DFT results

According to r²SCAN, Fr2AgAu5S4 (P-1) has a volume of 31 Å³ per atom. At the PBEsol level, orthorhombic BaSr₂CaSe₄ (Cmmm) shows a volume of 30 Å³ per atom. At the r²SCAN level, orthorhombic TaZr₂TiN₄ (Pmm2) shows a volume of 11 Å³ per atom. At the HSE06 level, tetragonal Rh₂ZnIn (P4/mmm) (ε_biax = +1% in the (110) plane) shows a volume of 15 Å³ per atom.